crystal  space group  method  net magnetization [μ_B/atom]
ScPdGe  P-62m  r2SCAN+rVV10  0.00
monoclinic mercury cadmium selenide (HgCd₂Se₃)  Cc  r2SCAN+rVV10  0.00
Fe7Ni2  P-3m1  DFT (r2SCAN)  2.37
trigonal ordered AgIn₀.₅Al₀.₅O₂  P3̄m1  hybrid DFT (HSE06)  0.00